DFT results

## amorphous phase of In-Ga-Zn-O with 2:3:1 cation stoichiometry, O atom (neighbours Ga at 1.82 Å (which has 4 O), Ga at 1.83 Å (3 O), In at 2.22 Å (6 O); 4.03 Å from the defect) at an O vacancy holding one H (charge 0; as H on metal; the missing O was bonded to 3 In; nearest metals In at 2.0 Å, In at 2.1 Å, Ga at 2.4 Å, In at 2.6 Å and Ga at 3.1 Å)
DFT (r2SCAN) results
remark: a learned potential made the glass; it may ionize in a larger cell; this form is never the stable one in HSE06
s-orbital spin population in the atom's PAW sphere: 0.005 electrons
p-orbital spin population in the atom's PAW sphere: 0.060 electrons

## amorphous In-Zn-O with In:Zn = 1:5, In atom (neighbours O at 2.18, 2.18, 2.19, 2.19, 2.21 and 2.27 Å; nearest metal Zn at 3.11 Å; 6.16 Å from the defect) at an O vacancy holding one H (charge 0; as H on metal; the missing O was bonded to 1 In and 3 Zn; nearest metals Zn at 1.9 Å, Zn at 2.2 Å, Zn at 2.2 Å, In at 2.7 Å and Zn at 3.1 Å)
DFT (r2SCAN) results
remark: a learned potential made the glass; it may ionize in a larger cell; this form is never the stable one in HSE06
s-orbital spin population in the atom's PAW sphere: 0.002 electrons
p-orbital spin population in the atom's PAW sphere: 0.001 electrons
d-orbital spin population in the atom's PAW sphere: 0.001 electrons

## amorphous InGaZnO4 with a low mass density of 4.75 g cm⁻³, O atom (neighbours Zn at 1.91 Å (which has 4 O), Ga at 1.92 Å (4 O), In at 2.11 Å (3 O); 2.08 Å from the defect) at an O vacancy with one H 4.1 Å away (charge 0; as H on metal; the missing O was bonded to 1 In and 2 Ga; the metals nearest to the vacant site are In at 1.7 Å, Ga at 2.3 Å, Zn at 2.3 Å, Zn at 3.8 Å and Ga at 3.8 Å)
LAK on r²SCAN geometries results
remark: a learned potential made the glass; this form is never the stable one in HSE06
s-orbital spin population in the atom's PAW sphere: 0.009 electrons
p-orbital spin population in the atom's PAW sphere: 0.074 electrons

## amorphous Ga-Zn-O with Ga:Zn = 1:5, O atom (neighbours Zn at 1.90 Å (which has 4 O), Zn at 1.96 Å (3 O), Zn at 2.01 Å (4 O); 1.62 Å from the defect) at an O vacancy holding one H (charge 0; as H on metal; the missing O was bonded to 2 Ga and 1 Zn; nearest metals Ga at 1.9 Å, Ga at 2.1 Å, Zn at 2.5 Å, Zn at 2.8 Å and Zn at 2.8 Å)
HSE06 on r²SCAN geometries results
remark: a learned potential made the glass; it may ionize in a larger cell; this form is never the stable one in HSE06
s-orbital spin population in the atom's PAW sphere: 0.005 electrons
p-orbital spin population in the atom's PAW sphere: 0.073 electrons

## amorphous Ga-Zn-O with Ga:Zn = 2:1, O atom (neighbours Ga at 1.87 Å (which has 4 O), Zn at 2.02 Å (3 O), Zn at 2.10 Å (4 O), Ga at 2.31 Å (4 O); 2.75 Å from the defect) at an O vacancy holding one H (charge 0; as H on metal; the missing O was bonded to 2 Ga and 1 Zn; nearest metals Zn at 1.7 Å, Ga at 1.8 Å, Ga at 2.2 Å, Zn at 3.8 Å and Zn at 3.8 Å)
DFT (r2SCAN) results
remark: a learned potential made the glass; the structure isn't a minimum in HSE06; it may ionize in a larger cell; this form is never the stable one in HSE06
s-orbital spin population in the atom's PAW sphere: 0.012 electrons
p-orbital spin population in the atom's PAW sphere: 0.040 electrons